Calculations on wurtz-stannite MgCu2SiS4 with an optimally tuned hybrid (PBE-based) yield a tuned short-range Hartree–Fock exchange fraction of 25.8 % and a spread of the Wannier function used for tuning of 3.41 Å².
Calculations on Mn2SiS4 olivine with DFT-HSE06 yield a calculated E_gap of 2.52 eV.
With r²SCAN+U, we obtain for V25O32 in P1 a mean atomic volume of 10.4 Å³/atom.
With rev-vdW-DF2, we obtain for GeSb3Te6 in R3 a magnetic moment of 0.00 μ_B/atom.
Calculations on Cr4SiSe8 in F-43m with DFT-r2SCAN yield an enthalpy of formation of -0.72 eV per atom.
With a photodiode's simulation (drift-diffusion, with HSE06's gap and carriers and r²SCAN's spectrum), we obtain for AlHg2CuS4 in I-42m (wavelength: 940, thickness: 600, diameter: 5, bias: 1.2, gap: HSE06, bands: hse06) (remark: for evenly absorbed light, since the calculation absorbs none) a photodiode 3 dB bandwidth of 1.24 GHz and a saturation current density J_sat of 501.7 A/cm².
Calculations on Zr3SiC2 in P6_3/mmc with DFT-r2SCAN yield a superconducting gap variation across the Fermi surface (r2SCAN, SOC-corrected where applicable) of 103 %, a clean-limit London penetration depth of 54 nm, a ξ0 (clean limit, r2SCAN + any SOC correction) of 308 nm, a λ × mean-squared phonon energy from r2SCAN (SOC correction included, if any) of 488 meV² and an ω_log (r2SCAN, with any SOC correction) of 15.1 meV.
With PET-MAD, we obtain for Zn2BaSb2(101) surface in Pnma an E_ads(H2O, molecular) (MLIP energies and geometries) of -1.10 eV.
With r²SCAN+rVV10, we obtain for Al2La2Ge3(100) surface in C2/m a workfunction of 2.60 eV.
Calculations on Cu2CaAs2 in I4/mmm with DFT-r2SCAN yield a magnetic moment of 0.00 μ_B/atom.
With DFT-HSE06, we obtain for PbAl2O4 in Ama2 (remark: without LO-TO splitting) a top zone-centre optical mode of 894 cm-1.
With r²SCAN+rVV10, we obtain for MgNa2GeTe4 in I-42m an enthalpy of formation of -0.72 eV per atom.